DFT results

[r2SCAN+rVV10] tetragonal Ac₅SiSe₄ (I4/m, #87): E_f = -1.95 eV atom⁻¹
[r2SCAN] tetragonal Cu₂AlBTe₄ (I4̄, #82): E_f = -0.14 eV atom⁻¹
[the study of adsorption in BEEF-vdW (on RPBE's structures)] (001) tetragonal V₃Cr₂ surface (I4/mmm, #139): BEEF-vdW ensemble spread of the H* binding energy = 0.09 eV
[r2SCAN+U] Ba2Ga2Ti4O13 (C2/m): net magnetic moment μ = 0.00 μB/atom
[r2SCAN+rVV10, against HSE06's band edges] monoclinic HgCd₂Se₃ (Cc, #9), Cu_Hg: acceptor energy level E_A measured from the top of the valence band = 0.68 eV, min(E_T − E_V, E_C − E_T) for the deepest defect level = 0.26 eV, peak emission energy E_em of the defect = 0.11 eV, defect capture barrier E_b (classical) = 0.02 eV
[r2SCAN+rVV10] (001) orthorhombic ZrGe₂ surface (Cmcm, #63): electron work function = 4.30 eV
[r2SCAN] KCu4Se2 (R-3m), (01-12) surface: surface energy = 0.20 J m-2
[r2SCAN] Ra2Nb2O7 (Cmcm), (010) surface: surface energy = 0.27 J m-2